{"compound": "Ga₄AlN₂P₃", "space_group": "R3m", "method": "PET-OMAD-S (machine-learned potential)", "elastic Debye temperature [K]": 449.3}
{"compound": "Ba₂CuAsO", "space_group": "P2₁/m", "method": "PBEsol", "elastic Debye temperature [K]": 250.5}
{"compound": "ScAl₂Si", "space_group": "I4̄m2", "method": "PBEsol", "elastic Debye temperature [K]": 635.9}
{"compound": "RhPt₅", "space_group": "Cmmm", "method": "PBEsol", "elastic Debye temperature [K]": 281.8}
{"compound": "Ti₂Nb₂CN₃", "space_group": "C2/m", "method": "PBEsol", "elastic Debye temperature [K]": 781.2}
{"compound": "Cu₂ZnCdGa₂S₆", "space_group": "P1", "method": "HSE06", "elastic Debye temperature [K]": 328.5}
{"compound": "Ta₃MoAs₃P", "space_group": "Cm", "method": "PBEsol", "elastic Debye temperature [K]": 406.5}
{"compound": "Ni₈B₃C", "space_group": "P422", "method": "PET-OMat-S (machine-learned potential)", "elastic Debye temperature [K]": 479.7}
{"compound": "Ni3Bi2Te2", "space_group": "C2/m", "method": "PBEsol", "elastic Debye temperature [K]": 236.1}
{"compound": "HfZr₃Se₄H₈", "space_group": "R3m", "method": "PET-OMAD-S (machine-learned potential)", "elastic Debye temperature [K]": 529.9}
{"compound": "CrMn2Si", "space_group": "P4/mmm", "method": "r2SCAN", "elastic Debye temperature [K]": 669.5}
{"compound": "In₃Te₂SeS", "space_group": "P1̄", "method": "PET-OMat-S (machine-learned potential)", "elastic Debye temperature [K]": 189.3}
{"compound": "V2Se3", "space_group": "P21/m", "method": "PBEsol", "elastic Debye temperature [K]": 371.6}
{"compound": "Ta₂V₂C₃", "space_group": "C2/m", "method": "PBEsol", "elastic Debye temperature [K]": 547.2}
{"compound": "Mo₅Al", "space_group": "C2/m", "method": "HSE06", "elastic Debye temperature [K]": 484.1}
{"compound": "KAgHfS₃", "space_group": "Cmcm", "method": "PET-OMat-S (machine-learned potential)", "elastic Debye temperature [K]": 199.8}